| Compound | Symmetry | System | Theory | Remark | Ionization energy [eV] |
|---|---|---|---|---|---|
| Ca2CdAs2 | Cmc21 | (100) surface, 8.6 Å film | PBEsol | - | 4.1 |
| Ga₂InTeSe₂ | Cm, monoclinic | atomically thin sheet, 2 layers | LDA | doubtful | 5.2 |
| BiYO₂I₂ | - | substitutional bromine impurity at the iodine site (next to 1 Bi, 4 I, 4 O and 4 Y) in a sheet, 1 in 8 | r2SCAN | doubtful | 6.5 |
| (010)-oriented GaCaLiN₂ surface | P2₁/c, monoclinic | 10.3 Å film | PBEsol | - | 4.0 |
| InSiTe3 | P-31m | sheet, 2 layers | HSE12s | - | 5.7 |
| (11-20)-oriented SnPb₂SSe₂ surface | P-3m1, trigonal | 8.5 Å film | PBEsol | - | 4.4 |
| (010)-oriented Cd₂Sr₃P₄ surface | C2/m, monoclinic | 4.3 Å film | LDA | - | 2.9 |
| SnMgSi₂O₆ | - | atomically thin sheet | HSE06 | doubtful | 5.3 |
| (010)-oriented Cd₃Mg₂Se₂Te₃ surface | Cm, monoclinic | 4.5 Å film | PBEsol | - | 5.7 |
| (100)-oriented ScSbTe surface | I4/mmm, tetragonal | 4.1 Å film | WC | - | 4.8 |
| Li2PtH6 | Fm-3m | (111) surface, 3.8 Å film | PBEsol | - | 6.1 |
| (001)-oriented Sr₃SiO surface | Pnma, orthorhombic | 7.0 Å film | HSE12s | - | 2.0 |
| (100)-oriented BeCsF₃ surface | P2₁2₁2₁, orthorhombic | 9.6 Å film | r2SCAN | - | 7.3 |
| (100)-oriented CuCsSe surface | Cmcm, orthorhombic | 5.4 Å film | r2SCAN | - | 1.9 |
| ScIn4N5 | I4/m | (100) surface, 14.6 Å film | SCAN+rVV10 | - | 4.5 |
| Ga₂CuAsTe₂ | - | (100)-oriented film, about 10 Å thick (on the ordered crystal's own axes) | HISS | - | 4.6 |
| AlNaP₂Se₆ | C2, monoclinic | atomically thin sheet, 1 layer | HSE12 | - | 7.0 |
| (010)-oriented SiGeO₄ surface | Cmmm, orthorhombic | 9.2 Å film | r2SCAN+rVV10 | - | 7.9 |
| SnInTe | - | atomically thin sheet | TPSS | - | 4.8 |
| (100)-oriented PdKCsH₄ surface | I-4m2, tetragonal | 9.1 Å film | AM05 | - | 4.1 |
| LaCN2F | Cmcm | (100) surface, 3.8 Å film | HSE06 | doubtful | 7.0 |
| Ti₂Hf₃S₁₀ | - | substitutional selenium impurity at the sulfur site (site 3 of 5) in a sheet, 1 in 20 | PBEsol | - | 6.0 |
| SnSe₂ | R-3m, rhombohedral | atomically thin sheet, 1 layer | rVV10 | - | 6.1 |
| SbS2 | - | sheet | HSE03 | doubtful: the cell's symmetry or starting geometry may have kept it from a lower structure | 5.2 |
| Cd5STe4 | I-4m2 | (100) surface, 9.0 Å film | HSE12s | - | 5.8 |
| (110)-oriented AlInSc₂N₄ surface | P4mm, tetragonal | 11.1 Å film | r2SCAN+D3(BJ) | - | 4.0 |
| (010)-oriented Ba₂Se₃ surface | Cmc2₁, orthorhombic | 17.6 Å film | HSE12 | - | 4.8 |
| ReMoS₄ | Cm, monoclinic | atomically thin sheet, 2 layers | rVV10 | doubtful | 4.8 |
| (010)-oriented SnPb₄S₅ surface | C2/m, monoclinic | 8.3 Å film | HSE06 | - | 4.8 |
| (110)-oriented Zn₂MgTe₃ surface | C222₁, orthorhombic | 17.7 Å film | HLE16 | - | 7.0 |
| SrO | - | (10-11)-oriented film, about 15 Å thick | HSE12 | - | 5.5 |
| (010)-oriented Al₃InAsSb₃ surface | Cm, monoclinic | 8.7 Å film | optPBE-vdW | - | 5.1 |